{"formula": "freestanding (101)-oriented tetragonal Hf0.5Zr0.5O2 (P42/nmc) thin film with a thickness of 6 cation layers", "case": "indices on the 3.6×3.6×5.2 Å cell, Hf/Zr in alternate planes, no passivation, 2 Lu_Hf and 1 V_O per 45 Å² supercell, dopants in the top cation layer", "xc": "r²SCAN+rVV10", "remark": "this method missed its lab check; the doped film is only metastable; the doped film is only metastable with the dopants in the middle; includes a rearrangement of a face with the dopants in the middle", "segregation energy from the film's middle (negative if favorable) [eV per Lu]": -0.441}
{"formula": "7-cation-layer free-standing (0001) slab of hexagonal wurtzite AlN (P63mc)", "case": "2×2 cell of 33 Å², terminated by 3 OH⁻ (positive face) and 3 H⁺ (negative face), with 1 Al replaced by Lu in the surface cation layer at the negative face", "xc": "PBEsol on r²SCAN+rVV10 geometries", "remark": "the same calculation in r2SCAN+rVV10 missed its lab check", "segregation energy from the film's middle (negative if favorable) [eV per Lu]": 0.100}